{"compound": "HfVS2Se2", "space_group": "Cm, #8", "system": "free-standing 2D crystal, 1 layer", "method": "r2SCAN+D3(BJ)-ATM", "net magnetic moment μ [Bohr magnetons per atom]": 0.2}
{"compound": "Hg2ZnSe3", "space_group": "P3m1", "system": "neutral Hg vacancy (site 1 of 2), 24-atom cell", "method": "r2SCAN", "remark": "doubtful: the moment doesn't fit the electron count, so bands are partly filled on this k-mesh", "calculated widest band gap in the vicinity of the Fermi level [eV]": 0.353, "calculated E_gap (HOMO-LUMO) [eV]": 0.000}
{"compound": "MgLaAg2", "space_group": "P63/mmc", "system": "(10-10) surface, 12.5 Å film", "method": "r2SCAN", "mean NN distance [Å]": 2.924, "distance between the top and bottom atomic planes of the slab [Å]": 10.95, "separation of the closest pair of atoms [Å]": 2.828}
{"compound": "CoPt2Al4", "space_group": "R-3m, #166", "system": "(0001) facet, 6.8 Å film", "method": "r2SCAN", "mean NN distance [Å]": 2.508, "distance between the top and bottom atomic planes of the slab [Å]": 4.964, "separation of the closest pair of atoms [Å]": 2.482}
{"compound": "WMo2Se6", "space_group": "Cm, #8", "system": "free-standing 2D crystal, 2 layers", "method": "rev-vdW-DF2", "calculated minimum direct band gap [eV]": 1.452}
{"compound": "2H-SiC", "space_group": "P63mc", "experiment": "refractive index 2.6686 (2H, at 500 nm)", "method": "optB88-vdW", "onset energy of strong light absorption (abs. coeff. 10/μm) [eV]": 4.925, "optical reflectivity at a wavelength of 589 nm [%]": 21.81, "index of refraction n for 589 nm light": 2.752, "optical constant k at λ = 589 nm": 0.000, "index of refraction n for 193 nm light": 3.866, "optical constant k at λ = 193 nm": 2.250}
{"compound": "orthorhombic chromium monoboride", "system": "(100) facet, 5.8 Å film", "experiment": "CrB (Cmcm): work function 3.02 eV (extrapolated to 0 K from linear high-temperature dependence)", "method": "HISS", "work function φ [eV]": 4.1}
{"compound": "KRhSe2", "space_group": "P-3m1", "method": "PBEsol", "electron effective mass [m₀]": 0.33}
{"compound": "Fe2Al", "system": "(0001)-oriented slab, about 10 Å thick ({111} on the underlying cubic axes)", "method": "PBEsol", "average DOS within approximately ±0.2 eV of the Fermi level [states/eV per atom]": 0.557, "degree of spin polarisation around EF [%]": -16.79, "maximum local spin moment [μ_B]": 2.372}
{"compound": "BaIrO5", "space_group": "P-1, #2", "method": "PBEsol", "average DOS within approximately ±0.4 eV of the Fermi level [states/eV per atom]": 0.577, "polycrystalline shear modulus in the Voigt-Reuss-Hill approximation [GPa]": 27.50, "Young's modulus E in the Hill approximation [GPa]": 71.47, "Poisson's ratio (Hill)": 0.299, "longitudinal sound velocity vl (polycrystalline) [km s⁻¹]": 3.652, "isotropic aggregate VS [km s⁻¹]": 1.954}
{"compound": "Ca3Pd2In3Ge", "space_group": "P-62m", "method": "PBEsol", "calculated electronic band gap [eV]": 0.0}
{"compound": "CrGe2F6", "space_group": "P-1, #2", "system": "free-standing 2D crystal, 1 layer", "method": "BEEF-vdW", "ΔHf [eV/atom]": -2.3}
{"compound": "MgPt3O8", "space_group": "R-3m", "system": "sheet, 1 layer", "method": "MACE-MPA-0+D3(BJ) (machine-learned potential)", "ΔHf [eV/atom]": -0.8}
{"compound": "MnNi2", "space_group": "I41/amd, #141", "system": "(001) facet, 5.4 Å film", "method": "PBEsol", "surface formation energy [J/m2]": 2.5}
{"compound": "Y3PbC", "space_group": "Pm-3m, #221", "method": "PET-MAD-S 1.6 (machine-learned potential)", "cell volume per atom [A^3/atom]": 24}
{"compound": "TaRuCo2", "space_group": "I4/mmm, #139", "system": "(100) facet, 5.5 Å film", "method": "PBEsol", "work function φ [eV]": 4.6}
{"compound": "Zr2Ni4GaSb", "space_group": "P-3m1, #164", "system": "neutral Vac_Ga, 32-atom cell", "method": "LDA", "average DOS within approximately ±0.4 eV of the Fermi level [states/eV per atom]": 0.633}
{"compound": "SrPd2Au4", "space_group": "I4/mmm, #139", "method": "PBEsol", "calculated electronic band gap [eV]": 0.0}
{"compound": "LuPdSn", "space_group": "P31m, #157", "system": "neutral Lu_i, 27-atom cell, from the pure elements", "method": "SevenNet-0 (machine-learned potential)", "remark": "doubtful: it relaxed to a cell whose proportions differ from the given one's by over 8%", "formation energy E_f [eV]": 2.4}
{"compound": "Y2PdGa", "space_group": "P4/mmm, #123", "system": "Ge_Ga, 1 in 8", "method": "GAM", "average DOS within approximately ±0.4 eV of the Fermi level [states/eV per atom]": 0.665}
{"compound": "YCo2BGe", "space_group": "I4mm, #107", "system": "(100) facet, 5.6 Å film", "method": "HSE06", "work function φ [eV]": 4.2}
{"compound": "wurtzite indium(III) arsenide", "system": "Si_In, 1 in 18", "method": "PBEsol", "remark": "doubtful", "ΔE_sub [eV]": 0.8}
{"compound": "Ba2AuZn3", "space_group": "Fmmm, #69", "system": "Ga_Au, 1 in 4", "method": "vdW-DF2", "average DOS within approximately ±0.4 eV of the Fermi level [states/eV per atom]": 0.733}
{"compound": "TaVCu", "space_group": "Cmmm, #65", "method": "PET-OMAD-S (machine-learned potential)", "bulk elastic modulus [GPa]": 171}